First-principles data

At the r2SCAN+U level, Cu2NiF6 (C2/c, No. 15) shows an avg. Bader charge (Cu) of 1.42 e, an avg. Bader charge (Ni) of 1.52 e and an avg. Bader charge (F) of -0.73 e.

According to r2SCAN meta-GGA, ZrCoAl5 (P4/mmm, No. 123) has an avg. Bader charge (Zr) of 0.95 e, an avg. Bader charge (Co) of -4.11 e and an avg. Bader charge (Al) of 0.63 e.